DFT results

PBE predicts that HfSi3C2Ge2 [Cmm2] has a D(E) averaged from about 0.2 eV below to about 0.2 eV above E$_{F}$ of 0.278 states/eV per atom. r2SCAN predicts that a sheet of ScSbS3 (remark: doubtful) has a conduction band minimum below the vacuum level of 4.0 eV. PET-OMat-S (machine-learned potential) predicts that Zr3W2Si3 [P63/mcm] has a ΔE$_{f}$ of -0.6 eV atom⁻¹. PBE predicts that the Ba-Zr-Co-Zn compound BaZrCo$_{2}$Zn$_{8}$ [P$\bar{6}$m2] (NSP calculation) has a D(E) averaged from about 0.4 eV below to about 0.4 eV above E$_{F}$ of 0.817 states/eV per atom and a ΔE vs. the FM-initialized calculation of 28.08 meV per Co atom.